DFT results

When Ag$_{3}$KO$_{2}$ [R$\bar{3}$m] is calculated with r2SCAN meta-GGA, the net magnetic moment is 0.00 μB per atom.

When Cr$_{2}$NiO$_{6}$ [P4$_{2}$/mnm] is calculated with r2SCAN meta-GGA, the net magnetic moment is 0.44 μB per atom.

When cubic Laves phase LuAl2 [Fd-3m] is calculated with r2SCAN meta-GGA, the net magnetic moment is 0.00 μB per atom.

We ran r2SCAN meta-GGA on Li2CoH7 [Fmm2] and found that its net magnetic moment is 0.00 μB per atom.

We ran r2SCAN+U on Nb$_{2}$MnO$_{6}$ [C2/m] and found that its net magnetic moment is 0.00 μB per atom.

When MnPoBr$_{6}$ [R3] is calculated with r2SCAN+U+rVV10 (remark: the magnetic order is undecided), the net magnetic moment is 0.00 μB per atom.

We ran DFT (PBE) on KAu2O4 [I41/a] and found that its net magnetic moment is 0.14 μB per atom.

We ran r2SCAN+U on LiNi2MnO4 [C2/c] and found that its net magnetic moment is 0.00 μB per atom.

We ran HSE06 hybrid DFT on Cr$_{2}$MnSe$_{4}$ [Fd$\bar{3}$m] and found that its net magnetic moment is 1.57 μB per atom.

We ran r2SCAN meta-GGA on As2 Mg1 Pt2 Ti1 [I-42d, no. 122] and found that its net magnetic moment is 0.00 μB per atom.

We ran r2SCAN meta-GGA on BaCaHf2O6 [I-42m] and found that its net magnetic moment is 0.00 μB per atom.

We ran DFT (PBE) on NbBAs [P6$_{3}$/mmc] and found that its net magnetic moment is 0.00 μB per atom.